FeNiZn2 (space group P4/mmm) | r2SCAN | near-Fermi-level density of states (DOS, window half-width ≈ 0.2 eV) 0.428 states/eV per atom | mean carrier speed at the Fermi energy 4.933 10⁵ m/s | spin polarisation in the vicinity of the Fermi level -33.17 % | largest single-site spin moment (m_max) 2.825 μ_B
AuFeP2Sr2 (space group P-6m2) | PET-OMat-S (machine-learned potential) (remark: not the ground state) | G_Hill 33.19 GPa | Young's modulus (Voigt–Reuss–Hill average) 81.79 GPa | C11 108.0 GPa | C12 37.07 GPa | C13 21.68 GPa | C33 86.93 GPa
TaMoZnPt (space group Pmmm) | MACE-MPA-0 (machine-learned potential) | K_0 232 GPa
BaAgAl2Si (space group Imm2), on the lattice of BaMgAl2Si | LDA | near-Fermi-level density of states (DOS, window half-width ≈ 0.2 eV) 0.322 states/eV per atom
anti-ReO3 copper(I) nitride, biaxial ε_∥ = +2.25%, (001) plane | PBEsol+U | lowest Γ-point phonon frequency excluding acoustic modes (imaginary reported as negative) 90.31 1/cm
Ba2PdSe (space group R-3m) | PBEsol | volume per atom 33.9 Å^3/atom
Al2Co3Sc (space group P4/mmm) | RPA@r2SCAN | formation enthalpy -0.41 eV atom⁻¹
Ba2NbO6Tl (space group I4/m) | SevenNet-0 (machine-learned potential) | G_Hill 34.05 GPa | Young's modulus (Voigt–Reuss–Hill average) 93.12 GPa | C11 178.5 GPa | C12 73.89 GPa | C13 94.64 GPa | C33 169.8 GPa
ordered Ge0.6Sn0.4Se0.2Te0.8 (space group I4mm) | r2SCAN+SOC | volume per atom 28.9 Å^3/atom
ordered BeMgSe0.5Te1.5 (space group P-4m2) | HSE06 | calculated minimum direct band gap 2.767 eV
HfGe3O8 (space group Cmmm) | r2SCAN | formation enthalpy -2.30 eV atom⁻¹
ordered YSc0.5In0.5N2 (space group Pmm2) | MACE-MPA-0+D3(BJ) (machine-learned potential) | G_Hill 121.0 GPa | Young's modulus (Voigt–Reuss–Hill average) 296.0 GPa | Poisson's ratio (Hill) 0.223 | longitudinal wave velocity of the polycrystalline aggregate 7.401 km/s | polycrystalline transverse sound velocity 4.417 km/s | Debye temperature from elastic constants 616.2 K
CNi2 (space group Pnnm) | PBEsol | near-Fermi-level density of states (DOS, window half-width ≈ 0.2 eV) 0.241 states/eV per atom
As5Ga3In3Sb (space group Pmm2) | PET-OMAD-S (machine-learned potential) | lowest Γ-point phonon frequency excluding acoustic modes (imaginary reported as negative) 40.23 1/cm
TiAu2Sn (space group P4/mmm) | LDA | volume per atom 17.4 Å^3/atom
AcKTe2 (space group R-3m) | HSE06 | calculated bandgap energy 2.58 eV
breithauptite (nickel antimonide) | MS2 | near-Fermi-level density of states (DOS, window half-width ≈ 0.2 eV) 0.419 states/eV per atom | mean carrier speed at the Fermi energy 7.541 10⁵ m/s
ordered CuGa0.5Al0.5O2 (space group Pmma) | r2SCAN+D3(BJ)-ATM | conduction-band effective mass 0.57 m0
Al5Ge3 (space group Cmmm) | WC | calculated bandgap energy 0.00 eV
indium niobate (InNbO4) (space group Pnc2), biaxial ε_∥ = -1.2%, (001) plane | rMS-RPBEl | E_strained − E_unstrained 3.327 meV atom⁻¹ | average in-plane normal stress (+ tensile, − compressive) -3.219 GPa
Cs2Se4TlV (space group I-42m), uniaxially strained by -1.5% along [110] | MACE-MPA-0+D3(BJ) (machine-learned potential) | volume per atom 34.0 Å^3/atom
ordered Mg0.2Hg0.8S0.2Te0.8 (space group I-4m2), +1.5% (001) biaxial strain, out-of-plane dimension fixed | MACE-MPA-0 (machine-learned potential) (remark: without LO-TO splitting) | ω_max(Γ) 231 1/cm
Sc3TiZn4 (space group P4/mmm) | MACE-MPA-0 (machine-learned potential) | C44 70.14 GPa | Poisson's ratio (Hill) 0.249 | longitudinal wave velocity of the polycrystalline aggregate 4.897 km/s | polycrystalline transverse sound velocity 2.830 km/s | Debye temperature from elastic constants 358.6 K
LaNRh2Si2 (space group I4/mmm) | SevenNet-l3i5 (machine-learned potential) | K_0 170 GPa
lithium triniobate (LiNb3O8) (space group Cm), at p = 4 GPa | PBEsol | low-frequency dielectric constant 26.2 [experiment: LiNb3O8 (P21/c) at ambient pressure: static permittivity 34]
ordered MgSiP1.5Sb0.5 (space group C2) | WC | calculated minimum direct band gap 0.915 eV
Ce3Li2NaS6 (space group C2/m) | PET-OMat-S (machine-learned potential) | G_Hill 21.53 GPa | Young's modulus (Voigt–Reuss–Hill average) 53.66 GPa | Γ-point frequency of the computational cell's topmost phonon branch 250.9 1/cm | mixing energy relative to NaCeS2 and LiCeS2 in the R-3m structure 8.122 meV atom⁻¹ | Poisson's ratio (Hill) 0.246 | longitudinal wave velocity of the polycrystalline aggregate 4.066 km/s
CaAl2C2 (space group P-3m1) | LDA | harmonic mean of the directional hole effective masses 0.485 m0 | G_Hill 120.3 GPa | Young's modulus (Voigt–Reuss–Hill average) 279.9 GPa | C11 324.6 GPa | C12 68.14 GPa
LaInOTe2 (space group Aem2) | HSE06 | volume per atom 26.8 Å^3/atom
CSn7 (space group P-43m), [001], [110] shear strain component = +3% | HSEsol | near-Fermi-level density of states (DOS, window half-width ≈ 0.2 eV) 0.169 states/eV per atom | E_strained − E_unstrained 2.649 meV atom⁻¹ | tangential stress 1.027 GPa
NZr3 (space group P6_322) | r2SCAN | volume per atom 18.3 Å^3/atom
CoMgPt2 (space group C2/m) | PBEsol+DMFT | long-time d-shell moment in the paramagnet (maximum over sites) 1.665 μ_B | maximum equal-time d-shell moment 1.919 μ_B | quasiparticle mass enhancement 5.095